Computed values

We ran r2SCAN on MgZn7O8 (P3m1) (at 300 K) and found that its median heat-carrier MFP is 150 nm, its median group velocity of heat-carrying phonons is 2.7 km s⁻¹ and its median phonon lifetime (heat-carrying modes) is 47 ps. We ran r2SCAN + spin-orbit coupling on electrons in AlN (R3m) and found that its absolute Seebeck coefficient S(T = 300 K) at doping level N = 1e+18 cm⁻³ is -493 μV/K, its absolute Seebeck coefficient S(T = 300 K) at doping level N = 1e+19 cm⁻³ is -297 μV/K, its absolute Seebeck coefficient S(T = 300 K) at doping level N = 1e+20 cm⁻³ is -123 μV/K and its absolute Seebeck coefficient S(T = 300 K) at doping level N = 1e+21 cm⁻³ is -28 μV/K. We ran HSE06 + spin-orbit coupling on p-type transport in rubidium chromate (Rb₂CrO₄) (No. 62) (remark: The holes are so heavy that they may hop rather than move in bands, which the calculation assumes) and found that its absolute Seebeck coefficient S(T = 900 K) at doping level N = 1e+18 cm⁻³ is 878 μV/K, its absolute Seebeck coefficient S(T = 900 K) at doping level N = 1e+19 cm⁻³ is 680 μV/K, its absolute Seebeck coefficient S(T = 900 K) at doping level N = 1e+20 cm⁻³ is 481 μV/K and its absolute Seebeck coefficient S(T = 900 K) at doping level N = 1e+21 cm⁻³ is 282 μV/K. We ran r2SCAN+rVV10 on Al₂MnTe₄ (No. 121) and found that its mean CLTE (1000 K) is 8.1 ppm/K and its mean CLTE (1300 K) is 8.1 ppm/K.